Computed values

Calculations on Fm-3m LiF(100) on R-3 La4Ti3O12(10-14) with r²SCAN+rVV10 with HSE06 band edges yield a valence band lineup (film measured from the substrate) of -3.28 eV and a conduction band lineup (film measured from the substrate) of 4.07 eV.
With r²SCAN+rVV10, we obtain for the P4_2/mnm RuO2(100)/I4_1/a CaWO4(001) interface (remark: this method failed a lab check: work of separation) an interfacial work of separation of 1.22 J/m^2.